Computed values

La2Cu3Ga4Al [P-4m2], neutral La-on-Ga antisite (site 1 of 3), supercell size: 30 atoms, reference: pure elements by SevenNet-0 (machine-learned potential) -> E_f 1.83 eV
ordered RuCl2.5I0.5 [Amm2], neutral Ru vacancy, supercell size: 32 atoms, reference: pure elements by r²SCAN+D3(BJ) -> E_f 2.18 eV
LaCu4In [F-43m], neutral La vacancy, supercell size: 24 atoms, reference: pure elements by r²SCAN+SOC -> E_f 2.25 eV
TiWN2 [P3m1], neutral N vacancy (next to 4 W), supercell size: 32 atoms, reference: pure elements by DFT-PBEsol (remark: doubtful: the cell isn't fully relaxed) -> E_f 1.49 eV
TaNb2Mo2Si10 [Fmmm], neutral Ta-on-Nb antisite, supercell size: 45 atoms, reference: pure elements by vdW-DF3-opt1 (remark: doubtful: it includes the strain energy of another functional's geometry) -> E_f 0.19 eV
SrAg2S2 [I41/amd], neutral Ag vacancy, 30-atom cell, from the pure elements by rVV10 (remark: doubtful: it includes the strain energy of another functional's geometry) -> E_f 1.02 eV
Nb12MoAl3 [Pmmm], neutral Al vacancy (site 1 of 2), supercell size: 32 atoms, reference: pure elements by PET-OMAD-S (machine-learned potential) -> E_f 3.35 eV
Sc4Ag2ZnAl [R-3m], neutral Ag-on-Al antisite, supercell size: 32 atoms, reference: pure elements by DFT-r2SCAN -> E_f 0.37 eV
BaLaPt8B2 [P6/mmm], neutral C interstitial, supercell size: 36 atoms, reference: pure elements by DFT-r2SCAN -> E_f 2.82 eV
Sb3AsTe3 [C2/m], neutral Te-on-Sb antisite (site 3 of 3), 42-atom cell, from the pure elements by HSE06+D3(BJ) (remark: doubtful: it includes the strain energy of another functional's geometry) -> E_f 1.23 eV
Ga4BAs5 [I-4], neutral Ga-on-B antisite, supercell size: 40 atoms, reference: pure elements by PET-OMat-S (machine-learned potential) -> E_f -0.76 eV
PtAu [P4/nmm], neutral Pt-on-Au antisite, 36-atom cell, Pt-rich growth conditions by PET-OMAD-S (machine-learned potential) -> E_f 0.20 eV